Computed values

At the RPBE at r2SCAN's lattice level, P on Te's site next to interstitial H in ZnTe (F-43m) (charge 0, C3v symmetry) (remark: the defect has a further local mode, which wasn't calculated) shows a P-H bond distance at the defect in the 64-site cell with one k-point of 1.438 angstrom.